Computed values

compound  space group  system  theory  remark  result
La2Cl5At  Pm  neutral La vacancy (next to 1 At and 8 Cl), 32-atom cell  HSE06  doubtful  net spin moment of the cell 3 μB
intermetallic Cs$_3$Rb$_2$AuBi$_2$  R$\bar{3}$m  neutral point defect $\mathrm{V_{Cs}}$ (next to 6 Bi, 2 Cs and 6 Rb), 32-atom supercell  r2SCAN+D4  -  net spin moment of the cell 1 μB; largest spin moment on one atom 0.045 μB
potassium manganese iodide K$_2$MnI$_5$  I4mm  neutral point defect $\mathrm{V_{K}}$, 32-atom supercell  r²SCAN  -  net spin moment of the cell 15 μB; largest spin moment on one atom 4.083 μB
B1 GaN  -  point defect $\mathrm{Mo_{Ga}}$, 1 out of 27  PBEsol+SOC  doubtful: the moment doesn't fit the electron count, so bands are partly filled on this k-mesh  net spin moment of the cell 2.554 μB; largest spin moment on one atom 1.941 μB; largest orbital moment on one atom, in size 0.155 μB
Y$_2$CN$_2$O$_2$  P6$_3$/mmc  point defect $\mathrm{B_{C}}$, 1 out of 6  r²SCAN  -  net spin moment of the cell 1 μB; largest spin moment on one atom 0.205 μB
potassium copper telluride KCuTe  P6$_3$/mmc  point defect $\mathrm{Cd_{Cu}}$, 1 out of 8  PBEsol  doubtful: the moment doesn't fit the electron count, so bands are partly filled on this k-mesh  net spin moment of the cell 0.538 μB; largest spin moment on one atom 0.066 μB
AgSe$_2$NbO$_7$  Cmcm  point defect $\mathrm{Bi_{Se}}$, 1 out of 8  r2SCAN+D3(BJ)  -  net spin moment of the cell 1 μB; largest spin moment on one atom 0.243 μB
ordered In$_{0.5}$Ga$_{0.5}$P$_{0.75}$As$_{0.25}$  Amm2  neutral point defect $\mathrm{V_{P}}$ (site 2 of 2), 32-atom supercell  PBEsol  doubtful: the moment doesn't fit the electron count, so bands are partly filled on this k-mesh  net spin moment of the cell 0.889 μB; largest spin moment on one atom 0.084 μB
Ruddlesden-Popper Sr$_2$TiO$_4$  I4/mmm  point defect $\mathrm{Gd_{Sr}}$, 1 out of 10  PBEsol  doubtful  net spin moment of the cell 6.875 μB; largest spin moment on one atom 6.841 μB
potassium rhodium oxide KRhO$_2$  R$\bar{3}$m  point defect $\mathrm{N_{O}}$, dopant: N, 12.5%  LDA  -  net spin moment of the cell 0.978 μB; largest spin moment on one atom 0.305 μB
Ba5Ta4O15  P-3m1  H substituting for O (site 3 of 3), 1 in 15  optB88-vdW  doubtful  net spin moment of the cell 0.260 μB; largest spin moment on one atom 0.107 μB
LaZrSbO$_6$  P312  point defect $\mathrm{N_{O}}$, dopant: N, 16.7%  r²SCAN  -  net spin moment of the cell 1 μB; largest spin moment on one atom 0.725 μB
Cs$_5$Nb$_2$S$_4$Br$_9$  Immm  neutral point defect $\mathrm{Nb_{Br}}$ (site 1 of 3), 40-atom supercell  vdW-DF2  -  net spin moment of the cell 4.002 μB; largest spin moment on one atom 2.552 μB
GaAlPAs  P3m1  neutral Al-on-P antisite, 36-atom cell  rSCAN  doubtful: the moment doesn't fit the electron count, so bands are partly filled on this k-mesh  net spin moment of the cell 1.458 μB; largest spin moment on one atom 0.153 μB
α-As2Te3  C2/m  Nb substituting for As (3-fold site), 1 in 12  PBEsol+SOC  doubtful: the moment doesn't fit the electron count, so bands are partly filled on this k-mesh  net spin moment of the cell 0.548 μB; largest spin moment on one atom 0.289 μB; largest orbital moment on one atom, in size 0.023 μB
lanthanum tungsten oxide La$_2$W$_2$O$_9$  P$\bar{1}$  point defect $\mathrm{Ag_{W}}$ (5-fold site), 1 out of 4  r²SCAN  -  net spin moment of the cell 1 μB; largest spin moment on one atom 0.673 μB